Calculations on La-substituted ZnO in the zinc blende structure, 12.5% of cation sites, charge-balanced by empty cation sites (6.25% of cation sites) (stress-free, one quasi-random Zn39La6O48 cell) with HSE06 on r²SCAN+rVV10 geometries (remark: not checked against measurements) yield a VBO vs. wurtzite phase, anion-site alignment of -0.09 eV and a ΔEc relative to wurtzite (anion-aligned) of -0.09 eV.

With HSE06 on r²SCAN+rVV10 geometries, we obtain for Fe-doped layered hexagonal AlN (8.33% of cation sites, layers held flat) (stress-free, one quasi-random Al44Fe4N48 cell) (remark: not checked against measurements) a VBO vs. wurtzite phase, anion-site alignment of 0.69 eV and a ΔEc relative to wurtzite (anion-aligned) of -0.31 eV.